Computed values

Cu₄YLi [F4̄3m] / PBE / enthalpy of formation -0.20 eV/atom
bismuth phosphate (BiPO₄) [Cmmm] / PBEsol / enthalpy of formation -1.41 eV/atom [observed: BiPO4 (monoclinic, P21/c): formation enthalpy -1173 kJ/mol]